First-principles data

| Compound | Space group | System | Functional | Remark | Result |
|---|---|---|---|---|---|
| zinc blende SiC | - | Ag at the Si position, spin state with total moment 2 μB for defect charge -1 and 1 μB for defect charge -2 | DD-r2SCAN | the spin is unsure; such values missed their lab check | emission linewidth at 0 K for hole capture by the -2 charge state 0.33 eV |
| monoclinic HfO2 | P21/c | interstitial Ni, net spin 1 μB at charge -1 and 0 μB at charge -2 | DFT-HSE06 | one charge is never the lowest (negative U); a lower electronic state was found; one vibration describes it poorly; the host also self-traps holes; such values missed their lab check | emission linewidth at 0 K for hole capture by the -2 charge state 0.44 eV |
| diamond cubic Si | Fd-3m | Ge on Si's site next to Te on Si's site, net spin 1 μB at charge +1 and 0 μB at charge 0 | DFT-HSE06 | depends on the cell's size; such values missed their lab check | emission FWHM at 0 K for electron capture in charge state +1 0.05 eV; emission linewidth at 0 K for hole capture by the 0 charge state 0.05 eV |